Computed values

Compound & Case & Functional & Remark & Result \\
\hline
the gas-phase reaction Hf(CH3O)(MeCp)2(CH3) + SiH3NHSiH3 → Hf(N(SiH3)2)(CH3O)(MeCp)2 + CH4 & second reactant: a molecular model of an imide bridge; surface modeled: silicon nitride & transition-state theory with Eckart tunneling on PBE0-D3(BJ)//ωB97X-D3(BJ) & not checked against measurements & log10 k$_{HPL}$ at 100 °C (k in cm³/molecule/s) -26.7; log10 k$_{HPL}$ at 200 °C (k in cm³/molecule/s) -24.7; log10 k$_{HPL}$ at 300 °C (k in cm³/molecule/s) -23.3; log10 k$_{HPL}$ at 400 °C (k in cm³/molecule/s) -22.3 \\
gas-phase ligand exchange GaF3 + Si(CH3)3(N(CH3)2) → Ga(N(CH3)2)F2 + SiF(CH3)3 & - & transition-state theory with Eckart tunneling on PBE0-D3(BJ)//ωB97X-D3(BJ) & not checked against measurements; overstated, as the saddle lies below the reactants & log10 k$_{HPL}$ at 100 °C (k in cm³/molecule/s) -9.6; log10 k$_{HPL}$ at 200 °C (k in cm³/molecule/s) -9.7; log10 k$_{HPL}$ at 300 °C (k in cm³/molecule/s) -10.5; log10 k$_{HPL}$ at 400 °C (k in cm³/molecule/s) -11.3 \\
Pt(CH$_3$O)(CH$_3$)(CO)$_2$ + CH$_3$OH → Pt(CH$_3$O)$_2$(CO)$_2$ + CH$_4$ (gas-phase protonolysis) & - & transition-state theory with Eckart tunneling on PW6B95-D3(BJ)//ωB97X-D3(BJ) & the same calculation in ωB97M-V missed its lab check on rates & log10 k$_{HPL}$ at 100 °C (k in cm³/molecule/s) -41.0; log10 k$_{HPL}$ at 200 °C (k in cm³/molecule/s) -35.6; log10 k$_{HPL}$ at 300 °C (k in cm³/molecule/s) -31.9; log10 k$_{HPL}$ at 400 °C (k in cm³/molecule/s) -29.3 \\
gas-phase ligand exchange Ti(CH3)2Cp2 + BH3 → TiH(CH3)Cp2 + BH2CH3 & - & transition-state theory with Eckart tunneling on ωB97M-V//ωB97X-D3(BJ) & not checked against measurements; overstated, as the saddle lies below the reactants & log10 k$_{HPL}$ at 100 °C (k in cm³/molecule/s) -13.8; log10 k$_{HPL}$ at 200 °C (k in cm³/molecule/s) -13.8; log10 k$_{HPL}$ at 300 °C (k in cm³/molecule/s) -13.7; log10 k$_{HPL}$ at 400 °C (k in cm³/molecule/s) -13.7 \\
gas-phase protolysis Ti(CH3)2Cp2 + CH3OH → Ti(CH3O)(CH3)2Cp + CpH & - & transition-state theory with Eckart tunneling on PBE0-D3(BJ)//ωB97X-D3(BJ) & the same calculation in ωB97M-V missed its lab check on rates; part of the path wasn't followed, so the barrier may be higher & log10 k$_{HPL}$ at 100 °C (k in cm³/molecule/s) -24.2; log10 k$_{HPL}$ at 200 °C (k in cm³/molecule/s) -22.2; log10 k$_{HPL}$ at 300 °C (k in cm³/molecule/s) -20.8; log10 k$_{HPL}$ at 400 °C (k in cm³/molecule/s) -19.7 \\
gas-phase oxidative addition TaHCp2 + N2H4 → TaH(NH2)2Cp2 & - & transition-state theory with Eckart tunneling on PBE0-D3(BJ)//ωB97X-D3(BJ) & the same calculation in ωB97M-V missed its lab check on rates; needs a change of spin, so may be far slower; may be far slower at low pressure; a path in another spin may be far faster; strong spin-orbit coupling is left out & log₁₀ k$_∞$ at 100 °C (triplet PES, k$_∞$ in cm³ molec⁻¹ s⁻¹) -31.1; log₁₀ k$_∞$ at 200 °C (triplet PES, k$_∞$ in cm³ molec⁻¹ s⁻¹) -28.7; log₁₀ k$_∞$ at 300 °C (triplet PES, k$_∞$ in cm³ molec⁻¹ s⁻¹) -26.5; log₁₀ k$_∞$ at 400 °C (triplet PES, k$_∞$ in cm³ molec⁻¹ s⁻¹) -24.7 \\
Ir(CH$_2$CHCH$_2$)(CO)$_3$ + N$_2$H$_4$ → Ir(CH$_2$CHCH$_2$)(NH$_2$)$_2$(CO)$_3$ (gas phase, oxidative addition) & - & transition-state theory with Eckart tunneling on PBE0-D3(BJ)//ωB97X-D3(BJ) & the same calculation in ωB97M-V missed its lab check on rates; may be far slower at low pressure & log10 k$_{HPL}$ at 100 °C (k in cm³/molecule/s) -48.0; log10 k$_{HPL}$ at 200 °C (k in cm³/molecule/s) -40.6; log10 k$_{HPL}$ at 300 °C (k in cm³/molecule/s) -35.7; log10 k$_{HPL}$ at 400 °C (k in cm³/molecule/s) -32.2 \\
gas-phase reaction Hf(N(CH3)2)3Cp + cyclo[CH2SiH2CH2SiH2] → Hf(CH2SiH2CH2SiH2(cyclo[CHCHCHCHCH]))(N(CH3)2)3 & second reactant: a molecular model of a carbosilane ring of two Si; surface modeled: a low-k organosilicate & transition-state theory with Eckart tunneling on PBE0-D3(BJ)//ωB97X-D3(BJ) & not checked against measurements; another of the model's groups binds in the highest saddle, which may lie too low & log10 k$_{HPL}$ at 100 °C (k in cm³/molecule/s) -42.0; log10 k$_{HPL}$ at 200 °C (k in cm³/molecule/s) -36.4; log10 k$_{HPL}$ at 300 °C (k in cm³/molecule/s) -32.8; log10 k$_{HPL}$ at 400 °C (k in cm³/molecule/s) -30.2 \\
SiCl$_4$ + CH$_3$C(O)OH → SiCl$_3$OC(CH$_3$)(O) + HCl (gas-phase protonolysis) & - & transition-state theory with Eckart tunneling on r²SCAN-D4//ωB97X-D3(BJ) & the same calculation in ωB97M-V missed its lab check on rates; part of the path wasn't followed, so the barrier may be higher & log10 k$_{HPL}$ at 100 °C (k in cm³/molecule/s) -21.7; log10 k$_{HPL}$ at 200 °C (k in cm³/molecule/s) -20.2; log10 k$_{HPL}$ at 300 °C (k in cm³/molecule/s) -19.3; log10 k$_{HPL}$ at 400 °C (k in cm³/molecule/s) -18.6 \\
WHF$_5$ + H$_2$ → WH$_2$F$_4$ + HF (gas-phase protonolysis) & - & transition-state theory with Eckart tunneling on CCSD(T)//ωB97X-D3(BJ) & the same calculation in ωB97M-V missed its lab check on rates; its basis overbinds saddles with such heavy atoms, so the barrier is probably too low & log10 k$_{HPL}$ at 100 °C (k in cm³/molecule/s) -27.5; log10 k$_{HPL}$ at 200 °C (k in cm³/molecule/s) -24.4; log10 k$_{HPL}$ at 300 °C (k in cm³/molecule/s) -22.3; log10 k$_{HPL}$ at 400 °C (k in cm³/molecule/s) -20.8 \\
the gas-phase silylation Co(EtCp)2 + SiH4 → Co(EtCp)(SiH3) + EtCpH & EtCpH: 1-ethylcyclopentadiene & transition-state theory with Eckart tunneling on PBE0-D3(BJ)//ωB97X-D3(BJ) & not checked against measurements; part of the path wasn't followed, so the barrier may be higher; needs a change of spin, so may be far slower & log10 reaction rate constant at 100 °C in the infinite-pressure limit (spin-doublet route, k in cm³ molecule⁻¹ s⁻¹) -29.7; log10 reaction rate constant at 200 °C in the infinite-pressure limit (spin-doublet route, k in cm³ molecule⁻¹ s⁻¹) -26.3; log10 reaction rate constant at 300 °C in the infinite-pressure limit (spin-doublet route, k in cm³ molecule⁻¹ s⁻¹) -24.0; log10 reaction rate constant at 400 °C in the infinite-pressure limit (spin-doublet route, k in cm³ molecule⁻¹ s⁻¹) -22.4 \\
ligand-exchange pathway from InCl$_3$ + SiF$_4$ to InCl$_2$F + SiClF$_3$ in the gas phase & - & transition-state theory with Eckart tunneling on r²SCAN-D4//ωB97X-D3(BJ) & not checked against measurements; part of the path wasn't followed, so the barrier may be higher & log10 k$_{HPL}$ at 100 °C (k in cm³/molecule/s) -23.4; log10 k$_{HPL}$ at 200 °C (k in cm³/molecule/s) -20.5; log10 k$_{HPL}$ at 300 °C (k in cm³/molecule/s) -19.2; log10 k$_{HPL}$ at 400 °C (k in cm³/molecule/s) -18.4 \\
RuCl4 + N2O → RuOCl4 + N2 (O transfer, gas phase) & - & transition-state theory with Eckart tunneling on PW6B95-D3(BJ)//ωB97X-D3(BJ) & the same calculation in ωB97M-V missed its lab check on rates; a ground state's spin is unsure; spin-contaminated; a far lower saddle may exist & log10 k$_{HPL}$ at 100 °C (k in cm³/molecule/s) -35.8; log10 k$_{HPL}$ at 200 °C (k in cm³/molecule/s) -30.9; log10 k$_{HPL}$ at 300 °C (k in cm³/molecule/s) -27.7; log10 k$_{HPL}$ at 400 °C (k in cm³/molecule/s) -25.4 \\
the gas-phase reaction Al(CH3)3 + SiH3NHSiH3 → Al(N(SiH3)2)(CH3)2 + CH4 & second reactant: a molecular model of an imide bridge; surface modeled: silicon nitride & transition-state theory with Eckart tunneling on PBE0-D3(BJ)//ωB97X-D3(BJ) & not checked against measurements & log10 k$_{HPL}$ at 100 °C (k in cm³/molecule/s) -15.6 \\
B(CH$_3$)(NH$_2$)$_2$ + NH$_3$ → B(NH$_2$)$_3$ + CH$_4$ (gas-phase protonolysis) & - & transition-state theory with Eckart tunneling on PW6B95-D3(BJ)//ωB97X-D3(BJ) & the same calculation in ωB97M-V missed its lab check on rates & log10 k$_{HPL}$ at 100 °C (k in cm³/molecule/s) -41.5; log10 k$_{HPL}$ at 200 °C (k in cm³/molecule/s) -35.7; log10 k$_{HPL}$ at 300 °C (k in cm³/molecule/s) -31.8; log10 k$_{HPL}$ at 400 °C (k in cm³/molecule/s) -28.9 \\
Al(CH$_3$)ClF + HF → AlClF$_2$ + CH$_4$ (gas-phase protonolysis) & - & transition-state theory with Eckart tunneling on PBE0-D3(BJ)//ωB97X-D3(BJ) & the same calculation in ωB97M-V missed its lab check on rates; overstated, as the saddle lies below the reactants & log10 k$_{HPL}$ at 100 °C (k in cm³/molecule/s) -10.4; log10 k$_{HPL}$ at 200 °C (k in cm³/molecule/s) -10.9; log10 k$_{HPL}$ at 300 °C (k in cm³/molecule/s) -11.3; log10 k$_{HPL}$ at 400 °C (k in cm³/molecule/s) -11.5 \\